Simulation summary

crystal  space group  system  theory  remark  result
Cs4Na2Li2TeSe3  Fmm2, No. 42  at 4.5 GPa  HSE06  -  computed direct gap Eg,dir 3.169 eV
Sc2SiSe  R-3m, No. 166  -  RPA@r2SCAN  doubtful: it includes the strain energy of another functional's geometry  formation energy -1.24 eV atom⁻¹
Sr2PtAu intermetallic  P4/mmm, No. 123  -  r2SCAN  -  (ρλ)_ab 15.51 10⁻¹⁶ Ω m²; product of resistivity and electron mean free path along the c direction 17.31 10⁻¹⁶ Ω m²
LaCoP  I41md  +0.8% biaxial strain in the (001) plane  r2SCAN  -  lowest q = 0 optical phonon frequency ν_opt (minus sign if imaginary) 78.17 1/cm